Q: What does HISS give for an N vacancy near the interface of SiO2 on the polar faces of GaN (3.9 Å into the GaN from interface 1, the Ga face, (0001), of GaN against SiO2, total charge +2, reaction: H in the N vacancy → the vacancy + H on a nearby anion) (remark: one path at one site in one model; not checked against measurements)?
A: The forward barrier is 2.50 eV, the reverse barrier is 1.51 eV and the reaction energy (final less initial state) is 0.99 eV.

Q: What does rev-vdW-DF2 give for the reaction H₂* + O* → OH* + H* on Si-terminated tetragonal WSi₂(112) (remark: the surface itself rearranges)?
A: The H-H distance in the transition state (breaking bond) is 0.95 Å, the H-O distance in the transition state (forming bond) is 1.34 Å, the magnitude of the transition state's imaginary frequency (rigid slab) is 1041 cm-1, the net Bader charge on the adsorbate in the transition state is -1.56 e and the zero-point correction to the forward barrier is 0.04 eV.

Task: estimate the CCSD(T)//ωB97X-D3(BJ) result for Si(NH₂)₃(g) dissociating to Si(NH₂)₂(g) and NH₂(g) (remark: not checked against measurements).
Answer: bond dissociation energy at 0 K 2.36 eV

Task: estimate the rev-vdW-DF2 on r2SCAN+rVV10 geometries result for one H2 molecule in amorphous Si₄O₅N₂ network (single-cell bottleneck in a ring containing 7 silicon, 1 nitrogen and 6 oxygen atoms, center-to-nearest-atom distance 1.79 Å in the pristine glass, closest approach 2.20 Å between H and O) (remark: not checked against measurements; a learned potential made the glass).
Answer: barrier to permeation (highest point of the easiest path through the glass, relative to the free gas) 0.96 eV and barrier to diffusion (highest point of the easiest path through the glass, relative to the lowest site) 1.07 eV

Task: estimate the r2SCAN ΔSCF result for an O atom (neighbours Ga at 1.81 Å (which has 4 O), In at 2.13 Å (5 O), In at 2.19 Å (5 O); 2.43 Å from the defect) at interstitial H (charge -1; as H on metal; nearest metals In at 1.8 Å, In at 2.0 Å, In at 2.9 Å, Zn at 3.0 Å and Zn at 3.0 Å) in amorphous In-Ga-Zn-O (In:Ga:Zn = 1:1:2) (remark: not checked against measurements; a learned potential made the glass; usually not the lowest form at this charge; includes a lasting rearrangement of the glass; without the cell's charged background, about 0.2 eV higher per unit of positive charge).
Answer: core-level O 1s binding-energy shift (relative to its element's mean in the defect-free film) -0.54 eV

Task: estimate the r2SCAN with semicore states result for an O atom (bonded to 2 In and 1 Zn at 2.04 to 2.10 Å) in amorphous form of InGaZnO₄ (non-defective cell, melt-quench realization 5) (remark: such values missed their lab check; a learned potential made the glass).
Answer: quadrupole coupling C_Q of ¹⁷O 3.81 MHz

Task: estimate the DFT-r2SCAN result for diffusion of titanium along the Σ5 (310)[001] symmetrical tilt grain boundary in body-centered cubic molybdenum (remark: this method missed its lab check).
Answer: migration barrier of the pair of substitutional Ti and a vacancy on Mo sites (along [001]) 1.71 eV, migration barrier of the pair of substitutional Ti and a vacancy on Mo sites (along [1-30]) 1.72 eV, migration barrier of the Ti interstitial or interstitialcy (along [001]) 0.86 eV and migration barrier of the Ti interstitial or interstitialcy (along [1-30]) 1.23 eV

Q: What does RPBE ΔSCF on r2SCAN+rVV10 geometries give for a C atom (in CH3Ga; bonded to 3 H and Ga) of reacted GaMe3 (split into CH3Ga (on Ru) and 2 × CH3 (on Ru)) on Ru(0001), with a quarter layer of O in hcp hollows (2×2) (coverage 0.99 per nm²) (remark: not checked against measurements; other products may be lower)?
A: The core-level C 1s binding-energy shift (relative to C bonded to 3 H and Ga in gaseous GaMe3, after adding the adsorbate-free surface's work function) is -0.78 eV.

Task: estimate the optB88-vdW//r2SCAN+rVV10 result for HfCl4 adsorbed on a full inhibitor layer of ethanethiol (bound by EtSH + OH* → C2H5S* + H2O; 3.3 per nm²), less one molecule per cell, on amorphous HfO2 with 6.7 OH per nm² (1.19 nm² cell) (remark: not checked against measurements; includes a rearrangement of the surface; one patch of a glass that a learned potential made).
Answer: molecular adsorption energy (negative if bound) -1.97 eV

Q: What does DFT-HSE06 give for Rh on Si's site in 3C-SiC [F-43m] (in its lowest form at each charge) (remark: not checked against measurements)?
A: The transition level above the valence band top at a hydrostatic volume change of -1.5% (+1/0) is 1.704 eV, the transition level above the valence band top at a hydrostatic volume change of +1.5% (+1/0) is 1.669 eV, the transition level above the valence band top at -2% biaxial strain in the (001) plane in the most favourable orientation (+1/0) is 1.493 eV, the transition level above the valence band top at +2% biaxial strain in the (001) plane in the most favourable orientation (+1/0) is 1.440 eV, the transition level above the valence band top at -1% strain under uniaxial stress along [110] in the most favourable orientation (+1/0) is 1.590 eV and the transition level above the valence band top at +1% strain under uniaxial stress along [110] in the most favourable orientation (+1/0) is 1.594 eV.

Task: estimate the ωB97M-V/SMD//B3LYP-D4 result for HF-mediated Si–O bond scission in the SiO₂ model cluster Si(OH)F₂-OSiH₃ in water (3 additional explicit H₂O, etchant at 1 mol L⁻¹, associative reaction path) (remark: this method missed its lab check).
Answer: gas-phase electronic part of the Gibbs energy barrier at 25 °C -9.0 kJ/mol, continuum solvation part of the Gibbs energy barrier at 25 °C -11.7 kJ/mol, zero-point part of the Gibbs energy barrier at 25 °C 4.5 kJ/mol, thermal enthalpy part of the Gibbs energy barrier at 25 °C -1.1 kJ/mol and entropic (-TΔS) part of the Gibbs energy barrier at 25 °C 52.4 kJ/mol

Q: What does optB88-vdW//rev-vdW-DF2 give for the reaction RuCl₄* + H* → RuCl₃* + HCl* on Ru/Si-terminated CsCl-type RuSi(110) (remark: the same calculation in rev-vdW-DF2 missed its lab check; only an estimate, as no saddle converged)?
A: The activation barrier from the separately adsorbed reactants is 1.04 eV.